We ran r2SCAN on the (111) facet of Zr4Ni5Sn4 [P-43m] and found that its surface formation energy is 1.79 J m⁻².
When the (102) surface of ZrCuSiAs-type LaZnAsO [P4/nmm] is calculated with r²SCAN+rVV10, the surface formation energy is 0.85 J m⁻².
We ran r2SCAN on the (100) facet of Ag2HgSiSe2S2 [C2] (remark: may be polar) and found that its surface formation energy is 0.77 J m⁻².
We ran r2SCAN on the (110) facet of TiPd12 [Im-3] and found that its surface formation energy is 1.59 J m⁻².
When the (210) facet of RbNi4Pb4Bi8 [P21] (spin polarization neglected) is calculated with r2SCAN, the surface formation energy is 0.11 J m⁻².
When the (10-10) facet of Ba3Ca4H12Br2 [P-6] is calculated with r2SCAN, the surface formation energy is 0.40 J m⁻².
We ran r2SCAN on the (0001) facet of Ni4Ga2Ge5 [R-3m] (spin polarization neglected) and found that its surface formation energy is 0.83 J m⁻².
When the (010) facet of CaB5O7F3 [Cmc21] is calculated with r2SCAN, the surface formation energy is 0.37 J m⁻².